In3Ga4SbAs6 [Cm, monoclinic] | HISS | computed Eg: 0.77 eV